Within r2SCAN meta-GGA, the defect pair of copper and off-center fluorine, each replacing one ruthenium atom, in Ru in P6₃/mmc, hexagonal (separated by 3.57 Å, their lattice sites by 4.27 Å, 3 host atoms adjacent to both, 3 Ru around F, 96-site supercell) is found to have a nearest F–Ru separation of 2.14 Å and a displacement of F from the ideal lattice site of 0.70 Å.